Pt8In2P (space group Cmmm), Ge(In), 1 in 6 by r2SCAN+D3(BJ)-ATM → ΔE_sub 0.96 eV
Cr3Si-type V3Pt, Cu(Pt), 1 in 8 by r2SCAN-L (remark: doubtful: it includes the strain energy of another functional's geometry) → ΔE_sub 1.77 eV
Cu7Si (space group Fm-3m), Ga(Si), 1 in 4 by DFT (r2SCAN) → ΔE_sub -0.10 eV
In6PAs2Sb3 (space group P3m1), Si(As) (site 2 of 2), 1 in 6 by optB88-vdW → ΔE_sub 1.23 eV
ScRhNiZn (space group F-43m), Fe(Ni), 1 in 8 by PET-OMat-S (machine-learned potential) → ΔE_sub 1.16 eV
Na2PdH4 (space group I4/mmm), Fe(Pd), 1 in 4 by hybrid DFT (HSE06) (remark: doubtful: it includes the strain energy of another functional's geometry) → ΔE_sub 1.93 eV
beta-K2SO4-type Ba2SiO4, B(Si), 1 in 4 by MS-PBEl (remark: doubtful: it includes the strain energy of another functional's geometry) → ΔE_sub 3.64 eV
Y2HfIr3 (space group P4/mmm), Ag substituting for Ir (12-fold site), 1 in 27 by PET-OMat-S (machine-learned potential) → ΔE_sub 0.92 eV
Cu5Si2S7 (space group P1), Ag(Cu) (site 3 of 3), 1 in 10 by vdW-DF2 (remark: doubtful: it includes the strain energy of another functional's geometry) → ΔE_sub 0.44 eV
Ga2Ti2O7 (space group P21/c), Zn substituting for Ga, 1 in 8 by DFT-PBEsol (remark: doubtful) → ΔE_sub 2.91 eV
SnSi5 (space group Cmc21), In(Si) (site 2 of 5), 1 in 30 by DFT (LDA) (remark: doubtful: it includes the strain energy of another functional's geometry) → ΔE_sub 0.75 eV
infinite-layer CaCuO2, Ga(Cu), 1 in 8 by DFT-PBEsol → ΔE_sub -1.77 eV